the rhodium antimonide Rh2Sb (#62) (at the r2SCAN equilibrium geometry, lattice constants ordered b < a < c) was studied in DFT-PBEsol, where its mean Fermi velocity v_F equals 2.47 ×10⁵ m/s.
An O atom (neighbours Ga at 1.85 Å (which has 3 O), Zn at 2.02 Å (4 O), In at 2.03 Å (4 O); 3.4 Å from the defect) at an O vacancy (charge +1; the missing O was bonded to 2 In, 1 Ga and 1 Zn; nearest metals Ga at 1.8 Å, Zn at 2.3 Å, In at 2.4 Å, In at 3.1 Å and Ga at 3.7 Å) in amorphous InGaZnO4 of low density (5.24 g/cm³) was studied in DFT-r2SCAN (remark: a learned potential made the glass; this form is never the stable one in HSE06), where its site-projected s spin magnetisation (PAW sphere) equals 0.007 electrons and its spin-up minus spin-down p occupancy of the atom's PAW sphere equals 0.038 electrons.
Within DFT-PBEsol, the polar Pca2₁ phase of HfO2 with 6.25 cat.% Gd and compensating vacancies on 1.56% of O sites ((111)-oriented film, ε = +2% (biaxial), one Hf30Gd2O63 special quasirandom structure, monodomain, x1 along the long cell axis, x3 along P referenced to fluorite) (remark: not checked against measurements) is found to have a piezoelectric tensor element e33 of -1.43 C/m2, a piezoelectric tensor element e31 of -2.44 C/m2, a piezoelectric tensor element e32 of -1.76 C/m2, a piezoelectric tensor element e15 of -0.41 C/m2 and a piezoelectric tensor element e24 of 0.66 C/m2.
A free-standing 0.49 nm diameter [111] nanowire of Nb (Im-3m) (3 atoms per repeat, 300 K, current along the wire) was studied in PBEsol on rescaled r2SCAN geometries (remark: not checked against measurements; functionals differ widely on its moments), where its ballistic conductance equals 4.48 G₀, its area-normalized ballistic conductance equals 1.86 ×10¹⁵ S/m², its Sharvin conductance per unit area relative to the bulk value equals 0.968 and its ratio of electrical conductivity to that of the bulk for a common constant relaxation time equals 0.774.
An ordered monolayer of the carboxylic acid C12H24O3 (R-COOH → RCOO* + H*, R = 11-hydroxyundecyl, H* on a surface anion) on bare α-Al2O3(0001) (2.56 molecules per nm², 1 per cell) was studied in optB88-vdW on rev-vdW-DF2 geometries (remark: this kind of calculation missed its lab check; such changes were mostly too negative), where its change in work function after coating, taken as the vacuum-level step with band bending neglected equals -1.85 eV.
Within rev-vdW-DF2, substitutional Ga at the W site 5.1 Å below the Si-terminated (112) surface of tetragonal WSi2 is found to have a Ga height above the topmost atoms of the clean surface of -5.03 angstrom, an off-center displacement of Ga of 0.08 angstrom, a shortest Ga–Si distance of 2.68 angstrom, a shortest Ga–W distance of 3.15 angstrom, a net charge on gallium (Bader partitioning) of 0.28 e and a largest atomic displacement in the host lattice of 0.18 angstrom.
Within DFT-r2SCAN, silicon-doped GaAs (F-43m) with a dopant concentration of 6.9×10²⁰ atoms/cm³ (3.12% of the gallium replaced) (periodic dopants in the neutral charge state, lattice vectors of the r2SCAN-relaxed undoped host, spin-orbit effects omitted) (remark: not checked against measurements) is found to have a height of the L valley above the bottom of the conduction band in the pure host of 0.409 eV and a conduction valley shift (E_L − E_c)_doped − (E_L − E_c)_undoped of 0.012 eV.
Within r2SCAN+rVV10, a 4-atom Cu cluster on 4H-SiC(0001), with one H on each top Si atom (remark: this method missed its lab check; reactions weren't searched for, so a lower one may exist) is found to have an energy of a surface-bond-breaking form relative to the ground-state intact form of -1.15 eV.
an extra Ba atom in organosilicate low-k glass (SiCOH) with one methyl group bonded to each Si (q = +2, E_F = E_g/2 above the VBM, average of the lowest-energy sites of all cells) was studied in HSE06 on r2SCAN geometries (remark: not checked against measurements; the glass is a bond-switching model), where its solution energy relative to a free Ba atom equals -2.93 eV.
the gas-phase dissociative electron attachment e⁻ + GeMe2Br2 → GeMe2Br + Br⁻ was studied in CCSD(T)//ωB97X-D3(BJ) (remark: not checked against measurements), where its reaction threshold energy from thermochemistry at 0 K equals 0.38 eV.
strontium-doped tetragonal HfO2 (space group P42/nmc) with Sr on 6.25% of its cation sites and compensating vacancies on 3.12% of its O sites (0% biaxial strain relative to the polar phase's (001) plane, lowest-energy orientation for this phase, one Hf30Sr2O62 SQS cell) was studied in r2SCAN+rVV10 (remark: this method missed its lab check; the tetragonal cell is distorted, and is tetragonal only on average), where its direction-averaged clamped-strain static permittivity equals 26.1, its static permittivity normal to the film at fixed strain, with its fourfold axis in the film's plane equals 27.6, its lowest principal low-frequency permittivity at constant strain, electronic plus ionic equals 22.8, its middle principal static relative permittivity at fixed strain equals 27.0 and its highest principal static k value at fixed strain equals 28.6.
the gas-phase protolysis Rh(acac)(cod) + HCl → Rh(cod)Cl + Hacac (Hacac: acetylacetone (enol), acac: acetylacetonate, cod: 1,5-cyclooctadiene) was studied in ωB97M-V//ωB97X-D3(BJ) (remark: this method missed its lab check on transition metals' reaction enthalpies), where its ΔH_rxn at 298 K equals 51.9 kJ mol⁻¹, its reaction Gibbs free energy (T = 100 °C, p = 1 bar) equals 30.4 kJ mol⁻¹, its reaction Gibbs free energy (T = 200 °C, p = 1 bar) equals 24.3 kJ mol⁻¹, its reaction Gibbs free energy (T = 300 °C, p = 1 bar) equals 18.4 kJ mol⁻¹ and its reaction Gibbs free energy (T = 400 °C, p = 1 bar) equals 12.5 kJ mol⁻¹.
The point defect Ge_Si in β-silicon nitride (#176) (charge state -2, off-site Ge (interstitial–vacancy-like), free-carrier scattering neglected, directionally averaged) was studied in r2SCAN + T-matrix and Boltzmann transport (remark: this method missed its lab check on dopants that give free carriers; the defect's scattering is probably a little low; may not be converged in the phonon mesh; this method makes the pure crystal's conductivity far too high; a defect's relative effect may be much too large), where its critical defect concentration for a 10% drop in κ_L at 300 K equals 3.2e+18 cm⁻³ and its critical defect concentration for a 50% drop in κ_L at 300 K equals 5.1e+19 cm⁻³.
Within TASK, the •Si≡Si_2O defect in the near-interface region of HfO2/SiO2 on (001)-oriented Si (structural model 2) (0.6 Å from the bottom SiO2/Si(001) interface (interface 4), on the Si side) (remark: one site in one model; the same calculation in HSE06 failed its lab check) is found to have a defect effective U parameter centered on charge state 0 of 1.07 eV.
Within LAK on r2SCAN geometries, an In atom (bonded to 6 O at 2.09 to 2.43 Å) in amorphous InGaZnO_x (In/Ga/Zn molar ratio 2/2/1) (quenched sample no. 1, free of defects) (remark: such values missed their lab check, which had only other elements; a learned potential made the glass; the sign means little, as η is near 1) is found to have a ¹¹⁵In quadrupolar coupling constant C_Q of -163 MHz.
The reaction C4H12NSi* + H2 → C4H13NSi + H* at a full inhibitor layer of bis(dimethylamino)dimethylsilane (bound by SiMe2(NMe2)2 → SiC4H12N* + C2H6N*; 1.3 per nm²) on clean W(110) (at a gas pressure of 10 Pa, in a 1.48 nm² simulation cell) was studied in transition-state theory on optB88-vdW//r2SCAN+rVV10 (remark: r2SCAN+rVV10 missed its lab check on layers' densities and losses; the adsorbed product is no minimum; the loss may only thin the layer; the products lie above the transition state; the saddle covers only an earlier part of the step; the saddle may be that of another motion), where its log10 of the site-normalised net rate (s⁻¹) at 150 °C, parallel reactions not considered equals -9.5, its log10 of the site-normalised net rate (s⁻¹) at 250 °C, parallel reactions not considered equals -4.5, its log10 of the site-normalised net rate (s⁻¹) at 350 °C, parallel reactions not considered equals -2.3 and its log10 of the site-normalised net rate (s⁻¹) at 450 °C, parallel reactions not considered equals -0.7.